Computed values

| Formula | Case | Method | ZPE [eV] |
|---|---|---|---|
| gaseous RuCpEt(CO)⁻ | doublet, rearranged, anion of: carbonyl(cyclopentadienyl)(ethyl)ruthenium | ωB97X-D3(BJ) | 4.238 |